Computed values

The etch step (*Si)2(*SiH)SnH + F2(g) → (*Si)(*SiH)SnHF + *SiF (F2 breaking the Sn-Si back bond; Sn in place of the reacting Si atom) on Si(100)-(2×1):H with one H per dimer atom (1.18 nm² supercell) was studied in r2SCAN+rVV10, where its change in supercell dipole along the outward surface normal, from the pre-reaction surface to the post-reaction surface free of gaseous products equals -0.17 e Å.